Calculations on a pair made of a vacancy on the O sublattice and a substitutional S impurity at the O site (VO–SO) in quartz (silica) (space group No. 154) (total spin moment of 1 μB in the -1 charge state and 0 μB in the -2 charge state, with a metastable structure in the -2 charge state) with HISS (remark: the same atoms are lower as another defect; such values missed their lab check) yield a PL band width W(0 K) for hole capture by the -2 state of 0.69 eV.
Calculations on a native N interstitial (Nᵢ) in β-silicon nitride (space group No. 176) (total spin moment of 1 μB in the 0 charge state and 0 μB in the -1 charge state, with a metastable structure in the 0 charge state) with HISS (remark: such values missed their lab check) yield a photoluminescence linewidth at 0 K for recombination of a conduction-band electron with the defect in charge state 0 of 0.70 eV.
Calculations on a substitutional Se impurity at the O site (SeO) in monoclinic hafnia (space group No. 14) (O sublattice position coordinated by 3 Hf atoms, mean separation 2.08 Å, total spin magnetization 1 μB (charge state +1), 0 μB (charge state 0)) with HSE06 (remark: it has rearranged away from the named sites; one charge is never the lowest (negative U); such values missed their lab check) yield a photoluminescence linewidth at 0 K for recombination of a conduction-band electron with the defect in charge state +1 of 0.55 eV.
With HSE06, we obtain for a pair made of a single vacancy and a substitutional Al atom (VSi–AlSi) in Si (silicon) (total magnetization (μB): 2 for q = -1, 1 for q = -2) (remark: the spin is unsure; it has rearranged away from the named sites; such values missed their lab check) a PL band width W(0 K) for hole capture by the -2 state of 0.06 eV.
Calculations on a vacancy on the Si sublattice (VSi) in 4H-silicon carbide (Si k-site, spin moment 3 μB at q = -1, 2 μB at q = -2, not the ground-state structure at q = -1 but a metastable one) with r²SCAN (remark: such values missed their lab check) yield a PL band width W(0 K) for hole capture by the -2 state of 0.36 eV.
Calculations on F on N's site next to a vacancy of Ga in wurtzite GaN (space group P63mc) (net spin 1 μB at charge 0 and 0 μB at charge -1) with DD-r2SCAN (remark: such values missed their lab check) yield a photoluminescence linewidth at 0 K for recombination of a conduction-band electron with the defect in charge state 0 of 0.44 eV and a PL band width W(0 K) for hole capture by the -1 state of 0.38 eV.
Calculations on a vacancy on the N sublattice (VN) in AlN (aluminum nitride) (total magnetization (μB): 0 for q = +1, 1 for q = 0) with DD-r2SCAN (remark: such values missed their lab check) yield a photoluminescence linewidth at 0 K for recombination of a conduction-band electron with the defect in charge state +1 of 0.52 eV and a PL band width W(0 K) for hole capture by the 0 state of 0.58 eV.
Calculations on a vacancy on the O sublattice (VO) in hafnon (hafnium silicate) (total magnetization (μB): 0 for q = -2, 1 for q = -3) with HISS (remark: the spin is unsure; a lower electronic state was found; such values missed their lab check) yield a PL band width W(0 K) for hole capture by the -3 state of 0.57 eV.
With HISS, we obtain for a vanadium interstitial defect in zinc-blende Si₀.₅Ge₀.₅ (ordered-alloy cell, N↑ − N↓ equivalent to 3 μB with defect charge +2 and 4 μB with defect charge +1) (remark: such values missed their lab check) a photoluminescence linewidth at 0 K for recombination of a conduction-band electron with the defect in charge state +2 of 0.05 eV and a PL band width W(0 K) for hole capture by the +1 state of 0.05 eV.
With HISS, we obtain for a Rh interstitial defect (Rhᵢ) in alpha-aluminum oxide (total magnetization (μB): 2 for q = +1, 1 for q = 0) (remark: such values missed their lab check) a photoluminescence linewidth at 0 K for recombination of a conduction-band electron with the defect in charge state +1 of 0.54 eV and a PL band width W(0 K) for hole capture by the 0 state of 0.67 eV.
Calculations on a substitutional F atom (FC) in C (carbon) (space group No. 227) (total magnetization (μB): 0 for q = +1, 1 for q = 0) with HISS (remark: such values missed their lab check) yield a photoluminescence linewidth at 0 K for recombination of a conduction-band electron with the defect in charge state +1 of 0.79 eV and a PL band width W(0 K) for hole capture by the 0 state of 0.21 eV.
With HISS, we obtain for a substitutional N impurity at the O site (NO) in monoclinic gallium(III) oxide (O sublattice position coordinated by 4 Ga atoms, mean separation 2.01 Å, total spin magnetization 1 μB (charge state 0), 0 μB (charge state -1), metastable state of the 0 defect) (remark: the host also self-traps holes; such values missed their lab check) a PL band width W(0 K) for hole capture by the -1 state of 0.51 eV.
With HISS, we obtain for interstitial Zn in diamond-cubic Ge (space group Fd-3m) (net spin 0 μB at charge +2 and 1 μB at charge +1) (remark: such values missed their lab check) a photoluminescence linewidth at 0 K for recombination of a conduction-band electron with the defect in charge state +2 of 0.04 eV and a PL band width W(0 K) for hole capture by the +1 state of 0.04 eV.
With DD-r2SCAN, we obtain for a Tc substitutional on Ga in CuAu-type In0.5Ga0.5As (net spin 1 μB at charge +1 and 0 μB at charge 0) (remark: such values missed their lab check) a photoluminescence linewidth at 0 K for recombination of a conduction-band electron with the defect in charge state +1 of 0.09 eV and a PL band width W(0 K) for hole capture by the 0 state of 0.09 eV.